First-principles data

crystal	space group	system	functional	remark	result
Nb$_3$WSe$_8$	Cm	compare: mixture	LDA against the same mixture relaxed again	-	LDA energy relative to the mixture of competing phases 8 meV atom⁻¹
osarsite (OsAsS)	P2$_1$/c	neutral As vacancy	r2SCAN meta-GGA	-	net moment change per monovacancy (ΔM$_{vac}$) 0.98 Bohr magnetons
Mg$_3$Hg$_{12}$WS$_{16}$	I$\bar{4}$3m	-	r2SCAN+rVV10	the magnetic order is undecided	largest atomic magnetic moment 0.40 Bohr magnetons; spontaneous magnetization 0.01 T; abs(P(E$_F$)) 55 %; energetic preference for ferromagnetism over the lowest-lying alternative ordering 0.0 meV per magnetic atom
Sr3Ga2As4	C2/c	-	G₀W₀@r2SCAN (with r2SCAN's spin-orbit coupling added)	-	minimum vertical band gap from one-shot GW with spin-orbit coupling 1.70 eV; calculated offset of the smallest direct gap above the band gap in G0W0 with SOC 0.10 eV